RPBE gives the (001) surface of Ti3Ag2 [I4/mmm] (remark: relaxed again to a c axis 9% longer than its try's) an adsorption energy of H by RPBE of 0.15 eV, an adsorption energy of OH by RPBE of 0.076 eV and an adsorption energy of H less that of OH by RPBE of 0.07 eV. RPBE gives a (110) slab of zinc-blende BeTe an adsorption energy of H by RPBE of 1.28 eV. RPBE gives the (114) surface of K2Pt4As2P [I-4m2] (slab: large) an adsorption energy of H by RPBE of -0.28 eV, an adsorption energy of CO by RPBE of -1.157 eV and an adsorption energy of H less that of CO by RPBE of 0.87 eV. RPBE predicts that a (110) slab of Dy11S16 [P21212] has an adsorption energy of H by RPBE of -0.88 eV. RPBE gives a (113) slab of Ni5GeSi [P4/mmm] an adsorption energy of H by RPBE of -0.80 eV, an adsorption energy of S by RPBE of -1.736 eV and an adsorption energy of H less that of S by RPBE of 0.94 eV. RPBE gives a (001) slab of Ga3Cu2Sr3 [C2/m] an adsorption energy of H by RPBE of -0.44 eV, an adsorption energy of OH by RPBE of -1.99 eV and an adsorption energy of H less that of OH by RPBE of 1.55 eV. RPBE gives a (110) slab of Nb7Te6 [P-1] an adsorption energy of H by RPBE of -0.19 eV. RPBE predicts that a (10-10) slab of Pt5Pu [P6/mmm] has an adsorption energy of H by RPBE of -0.74 eV.